{"formula": "MgSrZn₃", "sg": "No. 119", "xc": "GGA-PBEsol", "energy of formation [eV per atom]": -0.17}
{"formula": "AgCdVSO3", "sg": "P1", "xc": "GGA-PBEsol", "energy of formation [eV per atom]": -1.29}
{"formula": "AsAuBa₂", "sg": "No. 225", "xc": "MS2", "remark": "doubtful: it includes the strain energy of another functional's geometry", "energy of formation [eV per atom]": -0.93}
{"formula": "Al₂Mo₅Pt", "sg": "No. 115", "xc": "SevenNet-0 (machine-learned potential)", "energy of formation [eV per atom]": -0.35}
{"formula": "KHBr2", "sg": "R-3m", "xc": "LDA", "remark": "doubtful: it includes the strain energy of another functional's geometry", "energy of formation [eV per atom]": -1.22}
{"formula": "InPtSi", "sg": "No. 216", "xc": "HSE06", "remark": "doubtful: it includes the strain energy of another functional's geometry", "energy of formation [eV per atom]": -0.42}
{"formula": "Co₂CrS₄", "sg": "No. 111", "xc": "BEEF-vdW", "remark": "doubtful: it relaxed to a cell whose proportions differ from the given one's by over 8%", "energy of formation [eV per atom]": -0.50}
{"formula": "V2Pt3Pd", "sg": "Pmm2", "xc": "r²SCAN", "energy of formation [eV per atom]": -0.53}
{"formula": "Sn2NiF6", "sg": "P-3", "xc": "rVV10", "energy of formation [eV per atom]": -2.19}
{"formula": "CaCsH₄Rb", "sg": "No. 107", "xc": "PET-MAD-S 1.6 (machine-learned potential)", "energy of formation [eV per atom]": -0.41}
{"formula": "CN₂O₂Y₂", "sg": "No. 164", "xc": "SevenNet-0 (machine-learned potential)", "energy of formation [eV per atom]": -2.23}
{"formula": "Ag₅GeIn", "sg": "No. 123", "xc": "LDA", "remark": "doubtful: it includes the strain energy of another functional's geometry", "energy of formation [eV per atom]": 0.07}